Simulation summary

Formula  Space group  System  experimental value  Functional  Remark  Result
Y6Al2SiS14  P3  -  -  r²SCAN  -  average second-order on-site IFC of Y atoms 120 N/m; average second-order on-site IFC of Al atoms 174 N/m; average second-order on-site IFC of Si atoms 313 N/m; average second-order on-site IFC of S atoms 134 N/m
Na2BaMg(PO4)2  P-3  electrons  -  r²SCAN + spin-orbit coupling  -  thermoelectric power at 300 K and a carrier density of 1e+18 cm⁻³ -396 μV K⁻¹; thermoelectric power at 300 K and a carrier density of 1e+19 cm⁻³ -206 μV K⁻¹; thermoelectric power at 300 K and a carrier density of 1e+20 cm⁻³ -64 μV K⁻¹
TiO(IO₃)₂  Cmc2₁, #36  -  -  r²SCAN+rVV10  -  mean vibrational wavenumber of the Ti sublattice 308 cm-1; mean vibrational wavenumber of the I sublattice 199 cm-1; mean vibrational wavenumber of the O sublattice 415 cm-1
Zr₃O  R3̄c, #167  -  -  r²SCAN  -  Zr root mean square displacement (1D RMSD) at 0 K 0.035 Å; O root mean square displacement (1D RMSD) at 0 K 0.053 Å
MgIrO₄  Pnc2, #30  -  -  r²SCAN  -  distance between the nearest iridium and oxygen atoms 1.87 Å; distance between the nearest magnesium and oxygen atoms 2.01 Å
B20 FeGe  -  at 300 K  -  r²SCAN  -  cubic anharmonicity of the forces at classical thermal amplitudes as a percentage of the harmonic term 19; four-phonon percentage of the total scattering rate of heat-carrying phonons 5; percentage contribution of tunneling to thermal conductivity 4
Y₂Se₃  Fddd, #70  -  -  r²SCAN and r²SCAN+rVV10  -  highest polar LO phonon frequency 250 cm-1
Rb₂TiF₆  P6₃mc, #186  CB electrons  -  r²SCAN + spin-orbit coupling  The electrons are so heavy that they may hop rather than move in bands, which the calculation assumes  maximum S²σ/τ at 300 K 2.6 ×10¹⁰ W/(m K² s); maximum S²σ/τ at 600 K 1.6 ×10¹⁰ W/(m K² s); maximum S²σ/τ at 900 K 1.1 ×10¹⁰ W/(m K² s)
BiGaGeO₅  C2/c, #15  -  -  r²SCAN  -  E_hull 39 meV atom⁻¹; cohesive energy per atom 4.64 eV atom⁻¹; density ρ 7.33 g cm⁻³; SOC-corrected formation energy -1.672 eV atom⁻¹
Cu₂CdSiSeS₃  Cm, #8  -  -  r²SCAN  -  frequency of the strongest Raman-active phonon 338 cm-1; integrated intensity of the strongest Raman line as a percentage of the total 27; scattering efficiency of the most intense Raman band 2000 ×10⁻⁹ per cm per sr; total Raman scattering efficiency S 7200 ×10⁻⁹ per cm per sr; directionally averaged high-frequency permittivity 7.16
Sc₃ZrN₄  Cmmm, #65  -  -  r²SCAN  -  highest phonon energy ħω_max 78 meV
orthorhombic AgInS₂  -  -  AgInS2 (chalcopyrite, I-42d): Debye temperature 201 K  r²SCAN  -  phonon cut-off frequency ν_max 344 cm-1; highest longitudinal-optic mode frequency at the Brillouin zone centre 344 cm-1; average phonon frequency ⟨ω⟩ 171 cm-1; θ_D (from mean phonon frequency) 328 K; widest gap in the phonon density of states 64 cm-1; vibrational energy at 0 K 31.8 meV atom⁻¹